DFT results

orthorhombic Ba4Cu2Sc2O9 (Fmmm, orthorhombic); r2SCAN+U; site magnetic moment (max.) 0.44 Bohr magnetons; magnetization 0.00 T; lowest energy among non-FM spin configurations, referenced to FM -195 meV per magnetic atom